Task: estimate the r²SCAN result for an In atom (bonded to 5 O; 3.04 Å from the defect) at interstitial H (charge +1; as a hydroxyl; nearest metals Zn at 2.3 Å, In at 2.6 Å, In at 2.6 Å, In at 2.6 Å and In at 3.0 Å) in In-Ga-Zn oxide (amorphous, 3:1:1 metal atomic ratio) (remark: not checked against measurements; a learned potential made the glass; the structure isn't a minimum in HSE06; includes a lasting rearrangement of the glass; without the cell's charged background, about 0.2 eV higher per unit of positive charge; with the core hole its sign may differ).
Answer: initial-state In 1s binding-energy shift (relative to its element's mean in the defect-free film) 0.22 eV and initial-state In 1s binding-energy shift (relative to the same atom without the defect) -0.09 eV

Task: estimate the r²SCAN result for an In atom (bonded to 5 O; 3.70 Å from the defect) at an O vacancy (charge 0; the missing O was bonded to 3 Zn; nearest metals Zn at 1.5 Å, Zn at 1.7 Å, Zn at 1.7 Å, Zn at 2.9 Å and Zn at 3.2 Å) in amorphous In-Zn oxide (In:Zn = 1:2) (remark: not checked against measurements; a learned potential made the glass; with the core hole its sign may differ).
Answer: initial-state In 1s binding-energy shift (relative to its element's mean in the defect-free film) -0.08 eV and initial-state In 1s binding-energy shift (relative to the same atom without the defect) -0.01 eV

Q: What does r²SCAN give for an In atom (bonded to 6 O; 3.99 Å from the defect) at an O vacancy (charge +2; the missing O was bonded to 3 In and 1 Zn; nearest metals Zn at 2.1 Å, In at 2.4 Å, In at 2.5 Å, In at 2.6 Å and In at 3.1 Å) in amorphous In-Zn-O with In:Zn = 5:1 (remark: not checked against measurements; a learned potential made the glass; without the cell's charged background, about 0.2 eV higher per unit of positive charge; with the core hole its sign may differ)?
A: The initial-state In 1s binding-energy shift (relative to its element's mean in the defect-free film) is 0.18 eV and the initial-state In 1s binding-energy shift (relative to the same atom without the defect) is 0.30 eV.

Task: estimate the r²SCAN result for an In atom (bonded to 6 O; 2.90 Å from the defect) at interstitial H (charge +1; as a hydroxyl; nearest metals In at 2.6 Å, In at 2.7 Å, In at 2.7 Å, Zn at 2.8 Å and In at 2.9 Å) in amorphous In-Zn-O with In:Zn = 2:1 (remark: not checked against measurements; a learned potential made the glass; includes a lasting rearrangement of the glass; without the cell's charged background, about 0.2 eV higher per unit of positive charge; with the core hole its sign may differ).
Answer: initial-state In 1s binding-energy shift (relative to its element's mean in the defect-free film) -0.58 eV and initial-state In 1s binding-energy shift (relative to the same atom without the defect) -0.13 eV

Task: estimate the r²SCAN result for an In atom (bonded to 6 O; to 5 O without the defect; 3.37 Å from the defect) at an O vacancy holding one H (charge +1; as H on metal; the missing O was bonded to 4 In; nearest metals In at 2.0 Å, In at 2.5 Å, In at 2.6 Å, In at 3.4 Å and In at 4.2 Å) in In-Ga-Zn oxide (amorphous, 10:1:1 metal atomic ratio) (remark: not checked against measurements; a learned potential made the glass; without the cell's charged background, about 0.2 eV higher per unit of positive charge; with the core hole its sign may differ).
Answer: initial-state In 1s binding-energy shift (relative to its element's mean in the defect-free film) 0.28 eV and initial-state In 1s binding-energy shift (relative to the same atom without the defect) 0.09 eV

Task: estimate the r²SCAN result for an In atom (bonded to 6 O; 3.77 Å from the defect) at an O vacancy with one H 2.1 Å away (charge -1; as H on metal; the missing O was bonded to 3 In; the metals nearest to the vacant site are In at 1.6 Å, In at 1.8 Å, In at 2.1 Å, In at 3.6 Å and In at 3.8 Å) in amorphous In₂O₃ (a-In₂O₃) (remark: not checked against measurements; a learned potential made the glass; it may ionize in a larger cell; metals trap two of the electrons, and in HSE06 such forms are almost never as stable as charge +1; without the cell's charged background, about 0.2 eV higher per unit of positive charge; with the core hole its sign may differ).
Answer: initial-state In 1s binding-energy shift (relative to its element's mean in the defect-free film) 0.07 eV and initial-state In 1s binding-energy shift (relative to the same atom without the defect) 0.02 eV

Q: What does r²SCAN give for an In atom (neighbours O at 2.02, 2.28, 2.31, 2.35 and 2.55 Å; H at 1.72 Å; nearest metal In at 3.27 Å; 1.72 Å from the defect) at an O vacancy holding one H (charge -1; as H on metal; the missing O was bonded to 3 In and 1 Ga; nearest metals Ga at 1.7 Å, In at 1.9 Å, In at 2.4 Å, In at 2.5 Å and In at 3.6 Å) in amorphous In-Ga-O with In:Ga = 3:1 (remark: not checked against measurements; a learned potential made the glass; it may ionize in a larger cell; metals trap two of the electrons, and in HSE06 such forms are almost never as stable as charge +1; without the cell's charged background, about 0.2 eV higher per unit of positive charge; with the core hole its sign may differ)?
A: The initial-state In 1s binding-energy shift (relative to its element's mean in the defect-free film) is 0.28 eV and the initial-state In 1s binding-energy shift (relative to the same atom without the defect) is 0.01 eV.

Q: What does r²SCAN give for an In atom (with a share of the trapped electrons; neighbours O at 2.09, 2.15, 2.21 and 2.22 Å; nearest metal Ga at 2.62 Å; 3.38 Å from the defect) at an O vacancy holding one H (charge -1; as H on metal; the missing O was bonded to 2 In and 1 Ga; nearest metals In at 1.9 Å, In at 2.0 Å, Ga at 2.8 Å, In at 3.4 Å and In at 3.4 Å) in amorphous In-Ga-O with In:Ga = 2:1 (remark: not checked against measurements; a learned potential made the glass; it may ionize in a larger cell; metals trap two of the electrons, and in HSE06 such forms are almost never as stable as charge +1; includes a lasting rearrangement of the glass; without the cell's charged background, about 0.2 eV higher per unit of positive charge; with the core hole its sign may differ)?
A: The initial-state In 1s binding-energy shift (relative to its element's mean in the defect-free film) is -0.28 eV and the initial-state In 1s binding-energy shift (relative to the same atom without the defect) is -0.29 eV.

Q: What does r²SCAN give for an In atom (with a share of the trapped electrons; neighbours O at 2.17, 2.18, 2.28, 2.31 and 2.44 Å; nearest metal In at 2.78 Å; 4.45 Å from the defect) at interstitial H (charge -1; as a hydroxyl; nearest metals In at 2.5 Å, In at 2.5 Å, In at 2.7 Å, Zn at 2.8 Å and In at 2.9 Å) in amorphous In-Zn-O with In:Zn = 1:1 (remark: not checked against measurements; a learned potential made the glass; it may ionize in a larger cell; metals trap two of the electrons, and in HSE06 such forms are almost never as stable as charge +1; without the cell's charged background, about 0.2 eV higher per unit of positive charge; with the core hole its sign may differ)?
A: The initial-state In 1s binding-energy shift (relative to its element's mean in the defect-free film) is 0.31 eV and the initial-state In 1s binding-energy shift (relative to the same atom without the defect) is 0.08 eV.

Task: estimate the r²SCAN result for an In atom (bonded to 6 O; 2.57 Å from the defect) at interstitial H (charge -1; as a hydroxyl; nearest metals Zn at 2.3 Å, Zn at 2.4 Å, In at 2.6 Å, Ga at 2.6 Å and Ga at 2.7 Å) in In-Ga-Zn oxide (amorphous, 2:3:1 metal atomic ratio) (remark: not checked against measurements; a learned potential made the glass; metals trap two of the electrons, and in HSE06 such forms are almost never as stable as charge +1; includes a lasting rearrangement of the glass; without the cell's charged background, about 0.2 eV higher per unit of positive charge; with the core hole its sign may differ).
Answer: initial-state In 1s binding-energy shift (relative to its element's mean in the defect-free film) -0.06 eV and initial-state In 1s binding-energy shift (relative to the same atom without the defect) 0.02 eV

Task: estimate the r²SCAN result for an In atom (bonded to 6 O; to 5 O without the defect; 3.46 Å from the defect) at an O vacancy (charge 0; the missing O was bonded to 1 In and 2 Ga; nearest metals In at 1.3 Å, Ga at 1.6 Å, In at 3.5 Å, Ga at 3.5 Å and Ga at 3.5 Å) in amorphous In-Ga-O with In:Ga = 1:1 (remark: not checked against measurements; a learned potential made the glass; includes a lasting rearrangement of the glass; with the core hole its sign may differ).
Answer: initial-state In 1s binding-energy shift (relative to its element's mean in the defect-free film) -0.12 eV and initial-state In 1s binding-energy shift (relative to the same atom without the defect) 0.09 eV

Task: estimate the r²SCAN result for an In atom (bonded to 6 O; 3.56 Å from the defect) at an O vacancy holding one H (charge -1; as H on metal; the missing O was bonded to 2 In and 1 Ga; nearest metals Ga at 1.6 Å, In at 1.6 Å, In at 2.8 Å, Ga at 3.2 Å and Zn at 3.5 Å) in In-Ga-Zn oxide (amorphous, 2:1:2 metal atomic ratio) (remark: not checked against measurements; a learned potential made the glass; it may ionize in a larger cell; metals trap two of the electrons, and in HSE06 such forms are almost never as stable as charge +1; without the cell's charged background, about 0.2 eV higher per unit of positive charge; with the core hole its sign may differ).
Answer: initial-state In 1s binding-energy shift (relative to its element's mean in the defect-free film) -0.02 eV and initial-state In 1s binding-energy shift (relative to the same atom without the defect) 0.05 eV

Task: estimate the r²SCAN result for an In atom (bonded to 6 O; 3.85 Å from the defect) at an O vacancy holding two H (charge 0; as two H on metals; the missing O was bonded to 3 In and 1 Ga; nearest metals In at 2.1 Å, Ga at 2.2 Å, In at 2.4 Å, In at 2.4 Å and Ga at 3.7 Å) in In-Ga-Zn oxide (amorphous, 3:2:1 metal atomic ratio) (remark: not checked against measurements; a learned potential made the glass; with the core hole its sign may differ).
Answer: initial-state In 1s binding-energy shift (relative to its element's mean in the defect-free film) -0.06 eV and initial-state In 1s binding-energy shift (relative to the same atom without the defect) -0.06 eV

Task: estimate the r²SCAN result for an In atom (bonded to 6 O; 3.83 Å from the defect) at an O vacancy (charge +2; the missing O was bonded to 3 In and 2 Zn; nearest metals In at 2.3 Å, Zn at 2.5 Å, In at 2.5 Å, Zn at 2.5 Å and In at 2.6 Å) in In-Ga-Zn oxide (amorphous, 4:1:1 metal atomic ratio) (remark: not checked against measurements; a learned potential made the glass; includes a lasting rearrangement of the glass; without the cell's charged background, about 0.2 eV higher per unit of positive charge; with the core hole its sign may differ).
Answer: initial-state In 1s binding-energy shift (relative to its element's mean in the defect-free film) -0.05 eV and initial-state In 1s binding-energy shift (relative to the same atom without the defect) 0.12 eV

Q: What does r²SCAN give for an In atom (bonded to 6 O; 2.40 Å from the defect) at interstitial H (charge +1; as a hydroxyl; nearest metals Ga at 2.3 Å, In at 2.4 Å, Ga at 2.5 Å, In at 2.7 Å and Ga at 2.8 Å) in amorphous In-Ga-O with In:Ga = 1:5 (remark: not checked against measurements; a learned potential made the glass; without the cell's charged background, about 0.2 eV higher per unit of positive charge; with the core hole its sign may differ)?
A: The initial-state In 1s binding-energy shift (relative to its element's mean in the defect-free film) is 0.32 eV and the initial-state In 1s binding-energy shift (relative to the same atom without the defect) is 0.25 eV.

Task: estimate the r²SCAN result for an In atom (bonded to 5 O; 2.74 Å from the defect) at an O vacancy holding two H (charge +2; as one H on metal and a hydroxyl; the missing O was bonded to 1 In, 1 Ga and 2 Zn; nearest metals Ga at 1.9 Å, Zn at 2.0 Å, In at 2.6 Å, Ga at 3.3 Å and Zn at 3.5 Å) in In-Ga-Zn oxide (amorphous, 1:1:4 metal atomic ratio) (remark: not checked against measurements; a learned potential made the glass; the structure isn't a minimum in HSE06; without the cell's charged background, about 0.2 eV higher per unit of positive charge; with the core hole its sign may differ).
Answer: initial-state In 1s binding-energy shift (relative to its element's mean in the defect-free film) 0.60 eV and initial-state In 1s binding-energy shift (relative to the same atom without the defect) 0.56 eV